Computed values

Pb(111) on a rutile-structured TiO2(110) substrate | r²SCAN+rVV10 (remark: this method failed a lab check: a work of adhesion's change between two substrates) | interface separation energy 0.54 J m⁻² | effective work of adhesion min(W_sep, 2γ_metal) 0.54 J m⁻² | θc 81 degrees
film of CuAlSe2(101) on MgGeP2(101), coincidence cell 2 | r²SCAN+rVV10 | work of separation per unit interface area 0.78 J m⁻² | interface dipole energy 0.63 eV
film of TaAs(001) on Ag(111) | r²SCAN+rVV10 (remark: the work of separation and contact potential missed their lab checks) | work of separation per unit area 1.24 J m⁻² | junction contact potential -0.12 eV
Ag(001) on HfC(110) (rock salt structure) | r²SCAN+rVV10 | interface separation energy 2.26 J m⁻² | effective work of adhesion min(W_sep, 2γ_metal) 2.26 J m⁻² | θc 42 degrees
film of ZnSiAs2(101) on Sr2In2O5(100) | r²SCAN+rVV10 | work of separation per unit area 1.35 J m⁻² | interface dipole potential 1.42 eV
film of Ta5B6(010) on TaNi2(001) | r²SCAN+rVV10 | work of separation per unit area 6.17 J m⁻² | junction contact potential 0.12 eV
Pt3Sn(111) on TiO2(110) (rutile structure) | r²SCAN+rVV10 (remark: this method failed a lab check: a work of adhesion's change between two substrates) | interface separation energy 0.66 J m⁻² | effective work of adhesion min(W_sep, 2γ_metal) 0.66 J m⁻² | θc 128 degrees
film of Cu3TaSe4(100) on SrO2(001) | r²SCAN+rVV10 | work of separation per unit area 0.37 J m⁻²